Computed values

DD-r2SCANH gives Tm₃B₅O₁₂ (#53) (remark: 4f levels left out) a theoretical band gap of 8.69 eV.

r2SCANh gives Na₄Cu₃FeO₈ (#166) a net magnetization of 0.00 μ_B/atom.

DFT-r2SCAN predicts that Cu2SnSe2S (Cc) has a theoretical band gap of 0.00 eV.

anisotropic Eliashberg theory in r2SCAN gives Y₄ZrRh₅ (#123) a r2SCAN superconducting critical temperature from the anisotropic Eliashberg equations with any spin–orbit coupling (SOC) correction applied of 0.0 K.

DFT-r2SCAN gives a TlBi₂O₆(210) slab (#136) a surface energy of 0.83 J/m².

DFT-r2SCAN gives a Mo₅Ge₃(100) slab (#140) a work function φ of 4.05 eV.

DFT-r2SCAN predicts that a Ca₄Co₃C₅(1-11) slab (#2) has a surface energy of 1.08 J/m².

DFT-r2SCAN predicts that Ti₄TaC₄ (#87) has a ratio of the two largest principal plasma energies (smaller/larger) of 1, a fraction of incident solar radiation absorbed by a flat surface of 48 %, a visible light transmittance of a film 10 nm thick of 26 %, a plasmonic quality factor −ε1/ε2 at 633 nm of 0.00, a reflectance (633 nm) of 54 % and a reflectance difference between polarizations at 633 nm of 7 points.

r2SCAN+U predicts that NiTcSb2O6 (C2/c) (remark: without scattering by spins) has a BTE-calculated LTC along the a axis at 300 K using r2SCAN+U of 4.91 W/mK, a r2SCAN+U phonon thermal conductivity in the b direction at 300 K from the Boltzmann transport equation of 4.28 W/mK, a c-axis lattice thermal conductivity at 300 K from the Boltzmann transport equation with r2SCAN+U of 5.33 W/mK, a lattice thermal conductivity along the most conductive direction at 300 K (BTE, r2SCAN+U) of 5.46 W/mK and an average lattice thermal conductivity of the isotopically pure crystal at 300 K (BTE, r2SCAN+U) of 4.78 W/mK.

DFT-r2SCAN predicts that MgTa2N3 (P63/mcm) has a visible light transmittance of a film 10 nm thick of 27 %, a plasmonic quality factor −ε1/ε2 at 633 nm of 0.00, a reflectance (633 nm) of 46 %, a reflectance difference between polarizations at 633 nm of 5 points, an imaginary part of the interband dielectric function averaged over 800–2500 nm of 4.92 and an average C_abs/V of a small sphere in water (λ = 700–1350 nm) of 1.8 μm² per μm³.

DFT-r2SCAN predicts that NiAs-type titanium monoantimonide (remark: the magnetic order is undecided) has a net magnetization of 0.00 μ_B/atom.

PBEsol, harmonic predicts that Cs₂N₂F (#12) has a lowest Γ-point optical phonon frequency (PBEsol, negative if imaginary) of 48 cm^-1, an ω_max(Γ) (PBEsol, no NAC) of 1915 cm^-1, a lowest phonon frequency at cell-doubling q-points (PBEsol, negative if imaginary) of 26 cm^-1 and a highest phonon frequency calculated with PBEsol of 1915 cm^-1.